Computed values

According to rev-vdW-DF2, the band of the symmetric C-H stretch of CH3 bonded to N (6 modes per cell) at the reacting site after the step Ge-O-H* + Hf(NMe2)4 → Ge-O-Hf(NMe2)3* + HNMe2 (earlier: GeCl4 binds at O-H and loses Cl as HCl, then H2O replaces the grafted group's Cl with OH, releasing HCl (three times)) on α-cristobalite SiO2(101) with 4.9 single silanols per nm² (1.6 nm² cell) (remark: the product may have lower forms) has an average bond length for the stretching mode of 1.110 Å.